Relaxed structures from a DFT study of O3 adsorbed on GaN(10-10), with one NH2 on each top Ga and one H on each top N

They can include metastable forms and reference structures, such as a clean host or a free molecule. Learned potentials proposed many of the starting structures, and made any amorphous part.

A slab (Ga48H36N60O3), relaxed in r2SCAN+rVV10 with the first 72 atoms held:
147
Lattice="10.8451 0 0 -4.9375 9.0948 0 0 0 31" pbc="T T F"
H 2.153 0.94 5
H 4.947 2.454 5.001
H 7.739 3.969 5
H -0.313 5.485 5.001
H 2.476 7.003 5
H 5.271 8.517 5.001
H 4.32 0.944 5.148
H 7.113 2.458 5.148
H -0.94 3.975 5.149
H 1.854 5.49 5.149
H 4.644 7.007 5.148
H -3.407 8.523 5.148
N 1.445 0.383 5.471
N 4.237 1.899 5.471
N 7.03 3.414 5.471
N -1.023 4.93 5.472
N 1.769 6.446 5.472
N 4.561 7.962 5.471
H 8.385 1.216 6.479
H 0.332 2.733 6.479
H 3.125 4.248 6.479
H 5.918 5.764 6.479
H -2.135 7.279 6.479
H 0.656 8.796 6.479
Ga 1.394 0.711 7.309
Ga 4.186 2.227 7.309
Ga 6.979 3.743 7.309
Ga -1.074 5.258 7.309
Ga 1.718 6.775 7.31
Ga 4.51 8.29 7.309
N 8.537 0.934 7.448
N 0.484 2.45 7.448
N 3.276 3.966 7.448
N 6.068 5.481 7.448
N -1.985 6.997 7.448
N 0.807 8.513 7.448
Ga 6.809 0.778 8.312
N 3.084 0.95 8.274
Ga -1.244 2.294 8.312
N 5.876 2.466 8.274
Ga 1.548 3.81 8.312
N 8.668 3.982 8.274
Ga 4.341 5.326 8.312
N 0.615 5.498 8.275
Ga -3.712 6.841 8.312
N 3.407 7.013 8.274
Ga -0.92 8.357 8.312
N 6.199 8.529 8.274
N 7.122 0.198 10.128
Ga 2.789 1.514 10.105
N -0.93 1.714 10.127
Ga 5.582 3.03 10.106
N 1.862 3.23 10.127
Ga 8.374 4.546 10.106
N 4.654 4.745 10.127
Ga 0.321 6.062 10.106
N -3.399 6.261 10.127
Ga 3.113 7.577 10.106
N -0.607 7.777 10.128
Ga 5.905 9.093 10.105
Ga 5.421 0.001 11.048
N 1.697 0.198 11.031
Ga 8.213 1.517 11.047
N 4.489 1.714 11.031
Ga 0.16 3.033 11.048
N 7.282 3.229 11.032
Ga 2.952 4.549 11.048
N -0.771 4.745 11.031
Ga 5.745 6.064 11.048
N 2.021 6.261 11.031
Ga -2.309 7.58 11.048
N 4.813 7.777 11.031
Ga 1.396 0.759 12.864
N 8.517 0.955 12.876
Ga 4.186 2.274 12.863
N 0.464 2.47 12.876
Ga 6.979 3.789 12.865
N 3.255 3.986 12.876
Ga -1.074 5.307 12.863
N 6.048 5.502 12.877
Ga 1.717 6.823 12.863
N -2.006 7.018 12.878
Ga 4.511 8.339 12.863
N 0.786 8.533 12.877
Ga 6.815 0.758 13.798
N 3.096 0.956 13.788
Ga 9.609 2.274 13.798
N 5.885 2.471 13.784
Ga 1.554 3.788 13.798
N -2.163 3.989 13.784
Ga 4.346 5.302 13.795
N 0.627 5.503 13.786
Ga 7.141 6.819 13.799
N 3.421 7.018 13.783
Ga -0.914 8.336 13.801
N -4.632 8.533 13.786
Ga -0.006 0.021 15.603
N 7.111 0.194 15.624
Ga 2.784 1.533 15.609
N 9.91 1.711 15.624
Ga 5.578 3.045 15.608
N 1.853 3.226 15.625
Ga -2.475 4.559 15.606
N 4.64 4.738 15.625
Ga 0.31 6.082 15.604
N 7.435 6.254 15.632
Ga 3.104 7.6 15.599
N -0.621 7.773 15.629
N 1.718 0.171 16.486
N 4.506 1.689 16.486
N 7.305 3.2 16.462
N -0.749 4.719 16.486
N 2.038 6.244 16.477
N 4.831 7.755 16.478
Ga 8.219 1.48 16.578
Ga 0.169 2.993 16.592
Ga 2.948 4.519 16.579
Ga 5.744 6.03 16.566
Ga -2.305 7.54 16.595
Ga 0.491 9.056 16.594
H 1.54 0.545 17.424
H 4.37 2.034 17.44
H 7.146 3.498 17.43
H -0.928 5.085 17.427
H 1.861 6.617 17.416
H 4.651 8.118 17.42
N 8.552 0.823 18.316
N 0.512 2.333 18.326
N 5.935 5.399 18.337
N -1.996 6.88 18.334
N 0.812 8.399 18.33
N 3.244 3.971 18.359
H 7.816 0.185 18.614
H -0.186 1.642 18.594
H 2.686 3.16 18.616
H 5.224 4.712 18.59
H -2.673 6.171 18.605
H 0.103 7.716 18.589
H 5.734 0.027 19.043
H 8.625 1.545 19.024
H 0.507 3.041 19.052
H 3.05 4.684 19.054
H 6.047 6.06 19.096
H -2.003 7.579 19.068
O 5.929 2.35 19.251
O 7.583 3.748 19.472
O 6.674 3.045 20.048

A slab (Ga48H36N60O3), relaxed in r2SCAN+rVV10 with the first 72 atoms held:
147
Lattice="10.8451 0 0 -4.9375 9.0948 0 0 0 31" pbc="T T F"
H 2.153 0.94 5
H 4.947 2.454 5.001
H 7.739 3.969 5
H -0.313 5.485 5.001
H 2.476 7.003 5
H 5.271 8.517 5.001
H 4.32 0.944 5.148
H 7.113 2.458 5.148
H -0.94 3.975 5.149
H 1.854 5.49 5.149
H 4.644 7.007 5.148
H -3.407 8.523 5.148
N 1.445 0.383 5.471
N 4.237 1.899 5.471
N 7.03 3.414 5.471
N -1.023 4.93 5.472
N 1.769 6.446 5.472
N 4.561 7.962 5.471
H 8.385 1.216 6.479
H 0.332 2.733 6.479
H 3.125 4.248 6.479
H 5.918 5.764 6.479
H -2.135 7.279 6.479
H 0.656 8.796 6.479
Ga 1.394 0.711 7.309
Ga 4.186 2.227 7.309
Ga 6.979 3.743 7.309
Ga -1.074 5.258 7.309
Ga 1.718 6.775 7.31
Ga 4.51 8.29 7.309
N 8.537 0.934 7.448
N 0.484 2.45 7.448
N 3.276 3.966 7.448
N 6.068 5.481 7.448
N -1.985 6.997 7.448
N 0.807 8.513 7.448
Ga 6.809 0.778 8.312
N 3.084 0.95 8.274
Ga -1.244 2.294 8.312
N 5.876 2.466 8.274
Ga 1.548 3.81 8.312
N 8.668 3.982 8.274
Ga 4.341 5.326 8.312
N 0.615 5.498 8.275
Ga -3.712 6.841 8.312
N 3.407 7.013 8.274
Ga -0.92 8.357 8.312
N 6.199 8.529 8.274
N 7.122 0.198 10.128
Ga 2.789 1.514 10.105
N -0.93 1.714 10.127
Ga 5.582 3.03 10.106
N 1.862 3.23 10.127
Ga 8.374 4.546 10.106
N 4.654 4.745 10.127
Ga 0.321 6.062 10.106
N -3.399 6.261 10.127
Ga 3.113 7.577 10.106
N -0.607 7.777 10.128
Ga 5.905 9.093 10.105
Ga 5.421 0.001 11.048
N 1.697 0.198 11.031
Ga 8.213 1.517 11.047
N 4.489 1.714 11.031
Ga 0.16 3.033 11.048
N 7.282 3.229 11.032
Ga 2.952 4.549 11.048
N -0.771 4.745 11.031
Ga 5.745 6.064 11.048
N 2.021 6.261 11.031
Ga -2.309 7.58 11.048
N 4.813 7.777 11.031
Ga 1.395 0.758 12.864
N 8.516 0.954 12.875
Ga 4.187 2.276 12.863
N 0.464 2.47 12.877
Ga 6.978 3.791 12.864
N 3.255 3.987 12.878
Ga -1.074 5.307 12.863
N 6.047 5.502 12.877
Ga 1.719 6.822 12.864
N -2.005 7.018 12.877
Ga 4.51 8.338 12.863
N 0.788 8.533 12.876
Ga 6.816 0.756 13.797
N 3.098 0.957 13.784
Ga 9.607 2.27 13.795
N 5.888 2.471 13.786
Ga 1.556 3.787 13.799
N -2.163 3.986 13.783
Ga 4.347 5.305 13.801
N 0.629 5.502 13.785
Ga 7.138 6.821 13.798
N 3.42 7.02 13.788
Ga -0.912 8.337 13.798
N 6.209 8.535 13.784
Ga -0.006 0.013 15.608
N 7.114 0.195 15.625
Ga 2.786 1.527 15.606
N 9.901 1.707 15.625
Ga 5.571 3.05 15.604
N 1.851 3.222 15.632
Ga -2.48 4.569 15.599
N 4.64 4.742 15.629
Ga 0.317 6.084 15.603
N 7.435 6.257 15.624
Ga 3.107 7.596 15.609
N -0.612 7.775 15.624
N 1.721 0.169 16.462
N 4.512 1.687 16.486
N 7.298 3.213 16.477
N -0.753 4.724 16.478
N 2.041 6.235 16.485
N 4.83 7.753 16.486
Ga 8.209 1.488 16.579
Ga 0.16 2.998 16.566
Ga 2.956 4.509 16.595
Ga 5.752 6.024 16.595
Ga -2.303 7.543 16.578
Ga 0.493 9.056 16.592
H 1.562 0.466 17.431
H 4.333 2.053 17.428
H 7.121 3.586 17.416
H -0.932 5.087 17.42
H 1.863 6.609 17.424
H 4.694 8.097 17.44
N 0.35 2.368 18.336
N 3.264 3.85 18.334
N 6.074 5.367 18.33
N -1.97 6.887 18.317
N 0.835 8.396 18.326
N 8.505 0.943 18.36
H 7.948 0.132 18.619
H -0.359 1.679 18.59
H 2.588 3.141 18.604
H 5.363 4.685 18.59
H -2.704 6.246 18.613
H 0.135 7.707 18.594
H 6.06 6.09 19.043
H -1.903 7.61 19.025
H 5.769 0.009 19.052
H 8.312 1.658 19.053
H 0.464 3.027 19.097
H 3.254 4.551 19.067
O 6.248 8.413 19.255
O 1.995 0.716 19.478
O 1.086 0.012 20.052

A slab (Ga48H36N60O3), relaxed in r2SCAN+rVV10 with the first 72 atoms held:
147
Lattice="10.8451 0 0 -4.9375 9.0948 0 0 0 31" pbc="T T F"
H 2.153 0.94 5
H 4.947 2.454 5.001
H 7.739 3.969 5
H -0.313 5.485 5.001
H 2.476 7.003 5
H 5.271 8.517 5.001
H 4.32 0.944 5.148
H 7.113 2.458 5.148
H -0.94 3.975 5.149
H 1.854 5.49 5.149
H 4.644 7.007 5.148
H -3.407 8.523 5.148
N 1.445 0.383 5.471
N 4.237 1.899 5.471
N 7.03 3.414 5.471
N -1.023 4.93 5.472
N 1.769 6.446 5.472
N 4.561 7.962 5.471
H 8.385 1.216 6.479
H 0.332 2.733 6.479
H 3.125 4.248 6.479
H 5.918 5.764 6.479
H -2.135 7.279 6.479
H 0.656 8.796 6.479
Ga 1.394 0.711 7.309
Ga 4.186 2.227 7.309
Ga 6.979 3.743 7.309
Ga -1.074 5.258 7.309
Ga 1.718 6.775 7.31
Ga 4.51 8.29 7.309
N 8.537 0.934 7.448
N 0.484 2.45 7.448
N 3.276 3.966 7.448
N 6.068 5.481 7.448
N -1.985 6.997 7.448
N 0.807 8.513 7.448
Ga 6.809 0.778 8.312
N 3.084 0.95 8.274
Ga -1.244 2.294 8.312
N 5.876 2.466 8.274
Ga 1.548 3.81 8.312
N 8.668 3.982 8.274
Ga 4.341 5.326 8.312
N 0.615 5.498 8.275
Ga -3.712 6.841 8.312
N 3.407 7.013 8.274
Ga -0.92 8.357 8.312
N 6.199 8.529 8.274
N 7.122 0.198 10.128
Ga 2.789 1.514 10.105
N -0.93 1.714 10.127
Ga 5.582 3.03 10.106
N 1.862 3.23 10.127
Ga 8.374 4.546 10.106
N 4.654 4.745 10.127
Ga 0.321 6.062 10.106
N -3.399 6.261 10.127
Ga 3.113 7.577 10.106
N -0.607 7.777 10.128
Ga 5.905 9.093 10.105
Ga 5.421 0.001 11.048
N 1.697 0.198 11.031
Ga 8.213 1.517 11.047
N 4.489 1.714 11.031
Ga 0.16 3.033 11.048
N 7.282 3.229 11.032
Ga 2.952 4.549 11.048
N -0.771 4.745 11.031
Ga 5.745 6.064 11.048
N 2.021 6.261 11.031
Ga -2.309 7.58 11.048
N 4.813 7.777 11.031
Ga 1.394 0.758 12.865
N 8.516 0.954 12.875
Ga 4.186 2.275 12.862
N 0.464 2.47 12.876
Ga 6.979 3.791 12.863
N 3.255 3.986 12.876
Ga -1.073 5.307 12.863
N 6.048 5.503 12.877
Ga 1.72 6.822 12.864
N -2.006 7.018 12.876
Ga 4.511 8.338 12.865
N 0.787 8.533 12.875
Ga 6.815 0.755 13.795
N 3.096 0.956 13.785
Ga 9.609 2.271 13.795
N 5.888 2.47 13.783
Ga 1.556 3.787 13.799
N -2.163 3.986 13.782
Ga 4.347 5.304 13.799
N 0.63 5.503 13.784
Ga 7.139 6.821 13.799
N 3.421 7.02 13.788
Ga -0.913 8.336 13.798
N -4.635 8.536 13.792
Ga -0.005 0.014 15.615
N 7.115 0.193 15.623
Ga 2.785 1.528 15.606
N 9.903 1.707 15.626
Ga 5.57 3.05 15.6
N 1.851 3.221 15.628
Ga -2.478 4.572 15.597
N 4.64 4.741 15.625
Ga 0.317 6.085 15.601
N 7.435 6.261 15.624
Ga 3.109 7.594 15.609
N -0.613 7.776 15.622
N 1.722 0.17 16.49
N 4.512 1.688 16.483
N 7.299 3.213 16.472
N -0.752 4.725 16.473
N 2.042 6.234 16.485
N 4.833 7.751 16.496
Ga 8.208 1.492 16.561
Ga 0.16 3.001 16.575
Ga 2.956 4.507 16.593
Ga 5.753 6.019 16.592
Ga -2.295 7.535 16.594
Ga 0.491 9.055 16.594
H 1.561 0.534 17.435
H 4.334 2.058 17.422
H 7.12 3.584 17.412
H -0.927 5.098 17.413
H 1.862 6.606 17.424
H 4.665 8.08 17.451
N 8.452 0.911 18.338
N 0.41 2.352 18.324
N 3.271 3.84 18.327
N 6.068 5.333 18.317
N -1.941 6.853 18.314
N 0.826 8.395 18.327
H 7.863 0.129 18.612
H -0.306 1.694 18.616
H 2.586 3.135 18.587
H 5.35 4.652 18.561
H -2.656 6.172 18.567
H 0.119 7.706 18.581
H -1.979 7.569 19.033
H 5.738 0.009 19.053
H 8.425 1.598 19.083
H 0.511 3.03 19.07
H 3.256 4.538 19.063
H 6.061 6.029 19.055
O -4.389 8.435 19.508
O 5.215 8.657 19.765
O 1.389 0.24 19.876

A slab (Ga48H36N60O3), relaxed in r2SCAN+rVV10 with the first 72 atoms held:
147
Lattice="10.8451 0 0 -4.9375 9.0948 0 0 0 31" pbc="T T F"
H 2.153 0.94 5
H 4.947 2.454 5.001
H 7.739 3.969 5
H -0.313 5.485 5.001
H 2.476 7.003 5
H 5.271 8.517 5.001
H 4.32 0.944 5.148
H 7.113 2.458 5.148
H -0.94 3.975 5.149
H 1.854 5.49 5.149
H 4.644 7.007 5.148
H -3.407 8.523 5.148
N 1.445 0.383 5.471
N 4.237 1.899 5.471
N 7.03 3.414 5.471
N -1.023 4.93 5.472
N 1.769 6.446 5.472
N 4.561 7.962 5.471
H 8.385 1.216 6.479
H 0.332 2.733 6.479
H 3.125 4.248 6.479
H 5.918 5.764 6.479
H -2.135 7.279 6.479
H 0.656 8.796 6.479
Ga 1.394 0.711 7.309
Ga 4.186 2.227 7.309
Ga 6.979 3.743 7.309
Ga -1.074 5.258 7.309
Ga 1.718 6.775 7.31
Ga 4.51 8.29 7.309
N 8.537 0.934 7.448
N 0.484 2.45 7.448
N 3.276 3.966 7.448
N 6.068 5.481 7.448
N -1.985 6.997 7.448
N 0.807 8.513 7.448
Ga 6.809 0.778 8.312
N 3.084 0.95 8.274
Ga -1.244 2.294 8.312
N 5.876 2.466 8.274
Ga 1.548 3.81 8.312
N 8.668 3.982 8.274
Ga 4.341 5.326 8.312
N 0.615 5.498 8.275
Ga -3.712 6.841 8.312
N 3.407 7.013 8.274
Ga -0.92 8.357 8.312
N 6.199 8.529 8.274
N 7.122 0.198 10.128
Ga 2.789 1.514 10.105
N -0.93 1.714 10.127
Ga 5.582 3.03 10.106
N 1.862 3.23 10.127
Ga 8.374 4.546 10.106
N 4.654 4.745 10.127
Ga 0.321 6.062 10.106
N -3.399 6.261 10.127
Ga 3.113 7.577 10.106
N -0.607 7.777 10.128
Ga 5.905 9.093 10.105
Ga 5.421 0.001 11.048
N 1.697 0.198 11.031
Ga 8.213 1.517 11.047
N 4.489 1.714 11.031
Ga 0.16 3.033 11.048
N 7.282 3.229 11.032
Ga 2.952 4.549 11.048
N -0.771 4.745 11.031
Ga 5.745 6.064 11.048
N 2.021 6.261 11.031
Ga -2.309 7.58 11.048
N 4.813 7.777 11.031
Ga 1.395 0.759 12.862
N 8.513 0.951 12.873
Ga 4.19 2.273 12.865
N 0.464 2.473 12.876
Ga 6.976 3.792 12.863
N 3.262 3.987 12.873
Ga -1.074 5.307 12.865
N 6.048 5.503 12.876
Ga 1.718 6.824 12.864
N -2.004 7.018 12.878
Ga 4.509 8.335 12.864
N 0.786 8.534 12.88
Ga 6.816 0.756 13.806
N 3.097 0.951 13.784
Ga 9.6 2.272 13.783
N 5.891 2.472 13.788
Ga 1.563 3.794 13.785
N 8.677 3.988 13.786
Ga 4.348 5.306 13.802
N 0.627 5.505 13.791
Ga 7.14 6.819 13.8
N 3.416 7.018 13.787
Ga -0.912 8.332 13.804
N -4.631 8.534 13.78
Ga 10.83 0.012 15.598
N 7.112 0.197 15.633
Ga 2.796 1.531 15.601
N 9.904 1.707 15.607
Ga 5.578 3.049 15.61
N 1.874 3.228 15.612
Ga 8.355 4.564 15.606
N 4.649 4.742 15.625
Ga 0.321 6.086 15.615
N 7.434 6.259 15.631
Ga 3.106 7.598 15.612
N -0.619 7.774 15.641
N 1.709 0.188 16.485
N 4.51 1.692 16.481
Ga 0.165 3.021 16.474
N 7.305 3.197 16.494
N -0.758 4.717 16.461
N 2.044 6.232 16.492
N 4.834 7.752 16.471
Ga 8.236 1.466 16.605
Ga 2.972 4.508 16.604
Ga 5.739 6.035 16.591
Ga -2.306 7.544 16.589
Ga 0.49 9.066 16.601
H 1.517 0.505 17.438
H 4.313 2.08 17.413
H 7.155 3.545 17.445
H -0.891 4.967 17.444
H 1.869 6.583 17.44
H 4.624 8.172 17.392
N 8.65 0.733 18.275
O 0.461 2.488 18.253
N 3.31 3.794 18.315
N 6.049 5.448 18.359
N -2.116 6.973 18.39
N 0.799 8.458 18.352
H 2.472 3.303 18.625
H 5.475 4.637 18.578
H -2.902 6.346 18.588
H 0.104 7.776 18.642
H 7.865 0.287 18.737
H 9.122 1.351 18.924
O -0.375 3.249 19.046
H 3.435 4.524 19.011
H -2.215 7.759 19.028
H 5.722 0.093 19.057
H 5.805 6.147 19.054
O 0.516 4.708 19.446
H -0.989 5.965 19.614
N -0.243 5.482 20.143
H -0.431 5.161 21.09

A slab (Ga48H36N60), relaxed in r2SCAN+rVV10 with the first 72 atoms held:
144
Lattice="10.8451 0 0 -4.9375 9.0948 0 0 0 31" pbc="T T F"
H 2.153 0.94 5
H 4.947 2.454 5.001
H 7.739 3.969 5
H -0.313 5.485 5.001
H 2.476 7.003 5
H 5.271 8.517 5.001
H 4.32 0.944 5.148
H 7.113 2.458 5.148
H -0.94 3.975 5.149
H 1.854 5.49 5.149
H 4.644 7.007 5.148
H -3.407 8.523 5.148
N 1.445 0.383 5.471
N 4.237 1.899 5.471
N 7.03 3.414 5.471
N -1.023 4.93 5.472
N 1.769 6.446 5.472
N 4.561 7.962 5.471
H 8.385 1.216 6.479
H 0.332 2.733 6.479
H 3.125 4.248 6.479
H 5.918 5.764 6.479
H -2.135 7.279 6.479
H 0.656 8.796 6.479
Ga 1.394 0.711 7.309
Ga 4.186 2.227 7.309
Ga 6.979 3.743 7.309
Ga -1.074 5.258 7.309
Ga 1.718 6.775 7.31
Ga 4.51 8.29 7.309
N 8.537 0.934 7.448
N 0.484 2.45 7.448
N 3.276 3.966 7.448
N 6.068 5.481 7.448
N -1.985 6.997 7.448
N 0.807 8.513 7.448
Ga 6.809 0.778 8.312
N 3.084 0.95 8.274
Ga -1.244 2.294 8.312
N 5.876 2.466 8.274
Ga 1.548 3.81 8.312
N 8.668 3.982 8.274
Ga 4.341 5.326 8.312
N 0.615 5.498 8.275
Ga -3.712 6.841 8.312
N 3.407 7.013 8.274
Ga -0.92 8.357 8.312
N 6.199 8.529 8.274
N 7.122 0.198 10.128
Ga 2.789 1.514 10.105
N -0.93 1.714 10.127
Ga 5.582 3.03 10.106
N 1.862 3.23 10.127
Ga 8.374 4.546 10.106
N 4.654 4.745 10.127
Ga 0.321 6.062 10.106
N -3.399 6.261 10.127
Ga 3.113 7.577 10.106
N -0.607 7.777 10.128
Ga 5.905 9.093 10.105
Ga 5.421 0.001 11.048
N 1.697 0.198 11.031
Ga 8.213 1.517 11.047
N 4.489 1.714 11.031
Ga 0.16 3.033 11.048
N 7.282 3.229 11.032
Ga 2.952 4.549 11.048
N -0.771 4.745 11.031
Ga 5.745 6.064 11.048
N 2.021 6.261 11.031
Ga -2.309 7.58 11.048
N 4.813 7.777 11.031
Ga 1.394 0.759 12.863
N 8.516 0.954 12.876
Ga 4.186 2.275 12.863
N 0.463 2.47 12.876
Ga 6.978 3.791 12.864
N 3.255 3.986 12.877
Ga -1.074 5.306 12.863
N 6.047 5.502 12.877
Ga 1.717 6.822 12.863
N -2.006 7.018 12.876
Ga 4.51 8.338 12.863
N 0.786 8.534 12.877
Ga 6.816 0.756 13.799
N 3.096 0.955 13.785
Ga 9.607 2.272 13.798
N 5.888 2.471 13.785
Ga 1.555 3.787 13.799
N -2.165 3.987 13.785
Ga 4.346 5.303 13.799
N 0.627 5.503 13.785
Ga 7.139 6.819 13.799
N 3.419 7.019 13.785
Ga -0.914 8.335 13.799
N -4.633 8.535 13.785
Ga -0.01 0.018 15.603
N 7.111 0.194 15.627
Ga 2.782 1.533 15.604
N 9.903 1.71 15.626
Ga 5.574 3.049 15.604
N 1.85 3.225 15.627
Ga -2.478 4.565 15.603
N 4.642 4.741 15.627
Ga 0.314 6.081 15.604
N 7.435 6.257 15.627
Ga 3.105 7.597 15.604
N -0.618 7.773 15.627
N 1.716 0.173 16.484
N 4.508 1.69 16.483
N 7.301 3.206 16.483
N -0.753 4.721 16.483
N 2.04 6.237 16.483
N 4.832 7.753 16.482
Ga 8.217 1.478 16.588
Ga 0.164 2.994 16.589
Ga 2.956 4.509 16.589
Ga 5.749 6.025 16.588
Ga -2.304 7.541 16.589
Ga 0.488 9.057 16.589
H 1.535 0.544 17.423
H 4.328 2.06 17.422
H 7.123 3.576 17.423
H -0.932 5.09 17.422
H 1.86 6.608 17.422
H 4.654 8.122 17.422
N 8.524 0.823 18.331
N 0.469 2.338 18.331
N 3.262 3.853 18.332
N 6.055 5.371 18.331
N -1.997 6.883 18.33
N 0.795 8.401 18.331
H 7.811 0.138 18.577
H -0.247 1.657 18.58
H 2.55 3.169 18.58
H 5.341 4.69 18.582
H -2.71 6.199 18.578
H 0.08 7.718 18.58
H 5.711 0.016 19.055
H 8.497 1.534 19.055
H 0.449 3.049 19.055
H 3.24 4.563 19.056
H 6.036 6.083 19.053
H -2.02 7.594 19.055
